Compound; Space group; Case; Theory; Remark; Result
bare (1̄11) surface of monoclinic ZrO₂; -; "Cl atom (in Cl3Hf; bonded to Hf, and to Zr of the surface; Cl-Hf 2.49 Å, Cl-surface Zr 2.81 Å) of the adsorbed product of the step HfCl4 → HfCl3* + Cl*, coverage = 0.75/nm2"; HSE06 ΔSCF on r2SCAN+rVV10 geometries; "not checked against measurements; the product may have lower forms"; Cl 2p3/2 XPS chemical shift referenced to the Cl atom bonded to Hf in the free HfCl₄ molecule -1.89 eV
an O vacancy with added NH near the interface of amorphous Al2O3 on amorphous InGa3Zn2O8; -; 0.3 Å into the amorphous InGa3Zn2O8 from interface 1; HSE; "one site in one model; includes a wider rearrangement of the stack; a lower structure may be missing; the passivant doesn't stay bonded at the defect; not checked against measurements"; "BE relative to a free NH radical (positive = bound), charge state +2 initial and final 0.28 eV; binding energy of NH relative to the isolated radical (Fermi energy at the a-InGa₃Zn₂O₈ valence-band maximum, positive if favourable) 0.28 eV"
amorphous Al₂O₃ with 7.2 OH/nm²; -; "MoO2Cl2 adsorbed on a full inhibitor layer of 1,2,4-triazole (bound by triazole + OH* → C2H2N3* + H2O; 2.7 per nm²), less one molecule per cell,, lateral cell area: 1.11 nm²"; HSE06-D3(BJ)//r2SCAN+rVV10; "not checked against measurements; one patch of a glass that a learned potential made; the slab has a lower form"; molecular adsorption energy (negative if bound) -1.55 eV
adsorbate-free Cu (111) facet; -; "N atom (in C6H18N3Ti; bonded to 2 C and Ti; one of 3 alike) of the adsorbed product of the step Ti(NMe2)4 → Ti(NMe2)3* + NMe2*, coverage = 1.14/nm2"; PBEsol ΔSCF on r2SCAN+rVV10 geometries; "not checked against measurements; the product may have lower forms"; XPS chemical shift of N 1s relative to nitrogen bonded to 2 C and Ti in gaseous tetrakis(dimethylamido)titanium, corrected by adding the adsorbate-free substrate's work function 0.12 eV
the reaction BH2F* → BH2* + F* on Ru(0001); -; -; harmonic transition-state theory on r2SCAN+rVV10//rev-vdW-DF2; "the same calculation in rev-vdW-DF2 missed its lab check on barriers; a bond is so stretched that an adsorbate may be little more than its pieces"; "log10 of the forward rate constant in s⁻¹ at 200 °C -2.5; log10 of the forward rate constant in s⁻¹ at 300 °C 0.0; log10 of the forward rate constant in s⁻¹ at 400 °C 1.9"
GaN; P63mc; I1 stacking fault on (0001), with 10×10²⁰ free holes per cm³; r²SCAN; not checked against measurements; planar fault energy 25.3 mJ/m²
Si₂Cl₆(ads) → SiCl₂SiCl₃(ads) + Cl(ads) on hexagonal MoSi₂(101̄1) (Si termination); -; -; RPBE//rev-vdW-DF2; -; apparent activation energy relative to the gas-phase reactant 1.50 eV
gas-phase reaction AlHBr2 → AlBr + HBr; -; -; transition-state theory on ωB97M(2)//PBE0-D3(BJ) with Lindemann falloff; the same calculation in ωB97M-V missed its lab check on main-group rates; log10 of the first-order rate constant in s⁻¹ at 300 °C under 100 Pa of N₂ -13.1